Calculated properties

[r2SCAN+rVV10 with HSE06 band edges] rhombohedral BaNiF6(11-20)/hexagonal GaS(0001) stack: barrier height for holes going from the film to the substrate = -3.39 eV, barrier height for electrons going from the substrate to the film = -1.69 eV
[a dielectric-dependent hybrid+SOC] β-Al1.25Ga0.75O3/β-In0.25Ga1.75O3 on β-Ga2O3(010): barrier height for electrons going from the first layer to the second layer = -1.489 eV, calculated E_g(first layer) = 6.367 eV, calculated E_g(second layer) = 4.846 eV
[r2SCAN meta-GGA] single-layer WS2/amorphous Ge0.9Ti0.1O2 interface (remark: a learned potential made the glass; this method failed its lab check): volumetric mass density of the gate dielectric = 3.523 g cm⁻³, gate dielectric optical permittivity ε_opt = 2.685
[r2SCAN meta-GGA] Zr5Si3/Si(100) stack, with Te segregated at the interface: specific interfacial energy = 0.91 J/m^2
[r2SCAN with HSE06 band edges] crystalline V3ZrC4 on amorphous Al2O3 (remark: a learned potential made the glass; doubtful): hole injection barrier = 4.029 eV
[r2SCAN with HSE06 band edges] PtTe2/3C-SiC(100) stack (remark: this method failed its lab check): electron injection barrier = 0.28 eV, hole injection barrier = 1.94 eV
[r2SCAN+rVV10 with HSE06 band edges] P-6m2 MoP(10-10) on Fmmm Rb2P3(111) (remark: this method failed a lab check: a barrier's change between two metals on one substrate): electron injection barrier = 1.12 eV, hole injection barrier = 0.23 eV
[r2SCAN+rVV10] Fm-3m NdSe(100) on F-43m CdS(100): smallest cross-interface atomic separation = 2.74 Å, interface dipole = -3.71 eV
[r2SCAN+rVV10 with HSE06 band edges] ε-GaSe(0001)/trigonal ZrS2(0001) stack: barrier height for holes going from the film to the substrate = 1.38 eV, barrier height for electrons going from the substrate to the film = 1.49 eV
[r2SCAN+rVV10] I-42m Cu2HgSiTe4(110) on Pmc21 ScAlN2(110) [wurtzite (10-10)]: W_sep = 0.91 J/m^2, smallest cross-interface atomic separation = 1.89 Å, interface dipole = 1.09 eV
[r2SCAN with HSE06 band edges] amorphous HfO2/CoGa interface (remark: a learned potential made the glass; doubtful): hole injection barrier = 3.986 eV
[r2SCAN+rVV10] P63/mmc CuS(0001) on P4/mmm FePt(001): W_sep = 3.77 J/m^2, smallest cross-interface atomic separation = 2.18 Å, work function difference (film minus the substrate) = -0.71 eV